Calculated properties

Compound	Space group	Case	Theory	Remark	Result
VCaF4	I4_1md	Br(F) center (next to 1 Ca and 2 V), on 1 of 16 sublattice sites	LDA+U	-	net μ_spin per cell 12 Bohr magnetons; largest atomic spin magnetic moment 2.646 Bohr magnetons
AlFe2Mn	I4/mmm	Bi(Mn) center, on 1 of 8 sublattice sites	GGA-PBEsol	-	net μ_spin per cell 2.007 Bohr magnetons; largest atomic spin magnetic moment 2.214 Bohr magnetons
calcium pyrotantalate	Fd-3m	Ni(Ca) center, on 1 of 8 sublattice sites	GGA-PBEsol	-	net μ_spin per cell 2 Bohr magnetons; largest atomic spin magnetic moment 1.428 Bohr magnetons
ScLaB2O6	R-3	Sr(La) center, on 1 of 4 sublattice sites	WC	doubtful: the moment doesn't fit the electron count, so bands are partly filled on this k-mesh	net μ_spin per cell 0.899 Bohr magnetons; largest atomic spin magnetic moment 0.043 Bohr magnetons
V2WO6	P4_2/mnm	Mo(W) center, on 1 of 4 sublattice sites	HISS	-	net μ_spin per cell 16 Bohr magnetons; largest atomic spin magnetic moment 1.636 Bohr magnetons
disodium hexafluoroiridate	P-31m	neutral v(Na) center, supercell size: 27 atoms	DFT-LDA	-	net μ_spin per cell 4 Bohr magnetons; largest atomic spin magnetic moment 0.871 Bohr magnetons
2H-SnS2	P-3m1	Ru substituting for Sn, 1 in 9	LMBJ	-	net μ_spin per cell 2 Bohr magnetons; largest atomic spin magnetic moment 1.320 Bohr magnetons
BiAg2NaBr6	R3	Pt(Na) center, on 1 of 4 sublattice sites	r²SCAN+D3(BJ)-ATM	doubtful	net μ_spin per cell 1 Bohr magnetons
distrontium diphosphate	C2/m	Sn(P) center, doped with 16.7% tin	OFR2	-	net μ_spin per cell 1 Bohr magnetons; largest atomic spin magnetic moment 0.663 Bohr magnetons
ordered W0.25Mo0.75	Fm-3m	Fe(Mo) center (next to 4 Mo and 4 W), doped with 16.7% iron	GGA-PBEsol	doubtful: the moment doesn't fit the electron count, so bands are partly filled on this k-mesh	net μ_spin per cell 1.796 Bohr magnetons; largest atomic spin magnetic moment 1.877 Bohr magnetons
CdPb2STe2	P-3m1	neutral Te(Cd) center, supercell size: 24 atoms	TPSS	doubtful	net μ_spin per cell 0.432 Bohr magnetons; largest atomic spin magnetic moment 0.082 Bohr magnetons
Mg2RaS3	Immm	As(S) center (6-fold site), on 1 of 27 sublattice sites	HLE17	-	net μ_spin per cell 1 Bohr magnetons; largest atomic spin magnetic moment 0.396 Bohr magnetons